Simulation summary

Calculations on Ti2IrO5 (space group C2/m) with GGA-PBEsol (remark: doubtful) yield a formation energy per atom of -2.17 eV per atom.
With HSE, we obtain for the (010) surface of Sc3TeSe (space group P21/m) (3.9 Å film) (remark: doubtful: it includes the strain energy of another functional's geometry) a γ_surf of 0.79 J/m^2.
With DFT-LDA, we obtain for vanadium replacing platinum (next to 3 Se and 3 Te) in a sheet of Pt3Se4Te2 (1/9 substitution) (remark: doubtful) an E_vac − EF of 4.95 eV.
Calculations on monoclinic PbCu2S2Se (space group Cm) with WC yield a DOS within ~0.4 eV of EF of 0.598 states/eV per atom.
With r²SCAN, we obtain for monoclinic Ta5S8 (space group C2/m) a DOS within ~0.4 eV of EF of 0.493 states/eV per atom.
Calculations on the (110) surface of FeF2 (space group C2/m) (12.0 Å film) with HISS (remark: not the ground state) yield a largest atomic spin magnetic moment of 3.670 μ_B.
With DFT-LDA, we obtain for the tetragonal Pt2Ta(001) surface (space group I4/mmm) (12.6 Å slab) an E_vac − EF of 5.70 eV.
With DFT-LDA, we obtain for trigonal Al2Mg2S2Se3 (space group P-3m1) a mean atomic volume of 21.5 A^3/atom.
Calculations on P substituting for C in Ti2VCN2 (space group I4mm) (1 in 5) with r²SCAN yield an energy of substitution of 2.46 eV.
Calculations on the monoclinic CdSiPAs(010) surface (space group Cc) (4.1 Å slab) with GGA-PBEsol yield an E_vac − E_CBM of 4.36 eV.
Calculations on NiRhF6 (space group R-3) with optB88-vdW yield a largest atomic spin magnetic moment of 1.704 μ_B.
With vdW-DF3-opt2, we obtain for the hexagonal AlB2(11-20) surface (space group P6/mmm) (7.5 Å slab) a γ_surf of 2.27 J/m^2.
Calculations on monoclinic Pd2Pt4Nb (space group C2/m) with r2SCAN+SOC yield a DOS within ~0.2 eV of EF of 0.722 states/eV per atom.
With r²SCAN, we obtain for the tetragonal SnV8(101) surface (space group I4/mmm) (5.8 Å slab) a γ_surf of 2.38 J/m^2.
With PET-OMAD-S (machine-learned potential), we obtain for orthorhombic Au2RhBa5 (space group Pbam) a formation energy per atom of -0.38 eV per atom.
With HSE, we obtain for a neutral oxygen vacancy in tetragonal AlYO2S (space group P4mm) (40-atom supercell) a calculated maximum gap around the Fermi energy of 2.527 eV and a calculated energy gap between occupied and unoccupied states of 2.527 eV.
Calculations on the tetragonal Hg3BeS4(100) surface (space group I-42m) (11.2 Å slab) with N12 (remark: doubtful: it includes the strain energy of another functional's geometry) yield a γ_surf of 0.43 J/m^2.
With r²SCAN, we obtain for Ca2Cu2Ga (space group Immm) a formation energy per atom of -0.30 eV per atom.
Calculations on the (110) surface of Ni2AuCu (space group P4mm) (7.7 Å film) with r²SCAN (remark: doubtful: it includes the strain energy of another functional's geometry) yield a γ_surf of 1.64 J/m^2.
Calculations on cubic GaAl3As4 (space group P-43m) with r²SCAN yield a formation energy per atom of -0.59 eV per atom.
Calculations on a neutral Pt vacancy (site 2 of 7) in Pt7PdGe2Si6 (space group Pm) (32-atom cell) with SOGGA yield a DOS within ~0.4 eV of EF of 0.264 states/eV per atom.
With GGA-PBEsol, we obtain for the (101) surface of RhPdBi4 (space group P4/mmm) (11.6 Å film) a γ_surf of 0.67 J/m^2.
Calculations on tetragonal NiCo3Mn4 (space group I4/mmm) with HSE12 yield a calculated VBM–CBM gap of 0.00 eV.
With r2SCAN+rVV10, we obtain for an isolated sheet of hexagonal PbAt2 (space group P6_3mc) (4L) an IP of 5.86 eV.
Calculations on La2Sc4Ge3O2 (space group I4/mmm) with HSE yield a calculated VBM–CBM gap of 0.00 eV.
Calculations on cubic ThCs2I6 (space group Fm-3m) with GGA-PBEsol yield a bulk modulus B of 10 GPa.
With GGA-PBEsol, we obtain for cobalt replacing copper in delafossite CuYO2 (space group R-3m) (1/7 substitution) a net spin magnetic moment per cell of 2 μ_B and a largest atomic spin magnetic moment of 1.776 μ_B.
Calculations on a (001) surface slab of TiPSe (thickness t ≈ 12 Å (ordered-cell indices), Te substitution at the outermost Se sites) with GGA-PBEsol yield a mean nearest-neighbour (NN) spacing of 2.517 angstrom, a thickness between the outermost atoms of 11.61 angstrom and a distance from a substituted site to the nearest host atom in the film of 2.786 angstrom.
Calculations on the monoclinic Al2CuPt2Ti(110) surface (space group P2/m) (3.8 Å slab) with HSE yield an E_vac − EF of 4.22 eV.
With r²SCAN, we obtain for a neutral scandium vacancy (site 1 of 5) in monoclinic Sc5Y3N8 (space group Cm) (32-atom supercell) a mean outward NN displacement Δr around the defect of 0.190 angstrom and a maximum atomic displacement in the host lattice of 0.220 angstrom.
Calculations on a neutral carbon vacancy in tetragonal Ti3CN2 (space group P4/nmm) (pure-element reservoirs, 48-atom supercell) with MS-B86bl (remark: doubtful: it includes the strain energy of another functional's geometry) yield a formation energy E_f of 1.09 eV.
With MACE-MPA-0 (machine-learned potential), we obtain for rhombohedral Sn4AuCo2 (space group R-3m) a Voigt–Reuss–Hill shear modulus of 41.23 GPa, an isotropic Young's modulus in the Voigt–Reuss–Hill (VRH) scheme of 108.6 GPa, an elastic stiffness c11 of 147.6 GPa, an elastic stiffness c12 of 71.08 GPa, an elastic stiffness c13 of 68.48 GPa and an elastic stiffness c33 of 182.0 GPa.